formula & symmetry & system & method & result \\
\hline
rhombohedral MoTeSe & R3m, rhombohedral & - & vdW-DF-cx & total magnetic moment per atom 0.0 Bohr magnetons per atom \\
monoclinic zirconium(IV) molybdate & C2/c, monoclinic & temperature: 300 & Boltzmann equation in the hybrid HSE06+D3 & average lattice thermal conductivity at 300 K from the Boltzmann transport equation (HSE06) 6.51 W/(m K); HSE06 Boltzmann-transport lattice thermal conductivity κl along the poorest-conducting direction at 300 K 2.19 W/(m K); ratio of κL along the most conductive direction to that along the least conductive at 300 K (Boltzmann transport, HSE06) 4.40; phonon ⟨Γ/ω⟩ at 300 K (HSE06, BTE) 1.80 %; off-diagonal share of the lattice thermal conductivity at 300 K in an HSE06 BTE calculation 6.00 % \\
cubic OsIr7Al8 & Pm-3m, cubic & spin-orbit: if heavy & derived from the Boltzmann equation for a metal (on r2SCAN's electron-phonon coupling, with PBEsol's spin-orbit correction) & electronic thermal conductivity at 300 K 318 W/(m K) \\
trigonal Sc2ZrN3 & P-3m1, trigonal & spin-orbit: if heavy & phonons alone in r2SCAN, at 300 K & resistivity due to electron-phonon scattering at 300 K 18.08 uOhm cm; electron mean free path λ at 300 K (r2SCAN, with any SOC correction) 9.7 nm \\
tetragonal BaMgSi & P4/nmm, tetragonal & - & r2SCAN & total magnetic moment per atom 0.0 Bohr magnetons per atom \\
monoclinic Cs5RbIn2Bi2As2 & C2/m, monoclinic & temperature: 300 & Boltzmann equation in PET-MAD, on a structure that the potential relaxed and DFT didn't & relative weight of the Wigner coherence term in κ_lat at 300 K (BTE with an ML interatomic potential) 39.55 %; fractional four-phonon scattering rate Γ4/Γ_tot of heat-carrying phonons at 300 K from the Boltzmann transport equation (BTE) using an ML interatomic potential 26.1 %; MLIP-BTE mean free path Λ50 at 50% thermal conductivity accumulation at 300 K 3.5 nm; lattice contribution to the a-axis thermal conductivity at 300 K (MLFF + BTE) 0.17 W/(m K); b-axis lattice thermal conductivity at 300 K (machine-learned interatomic potential, phonon BTE) 0.33 W/(m K); lattice thermal conductivity along the c axis at 300 K (BTE, MLIP) 0.22 W/(m K) \\
HfW2O8 & C2/c & (110) surface & r2SCAN & surface energy σ 0.5 J/m^2 \\
orthorhombic CuTcO4 & Cmcm, orthorhombic & - & r2SCAN+U & B0 37 GPa \\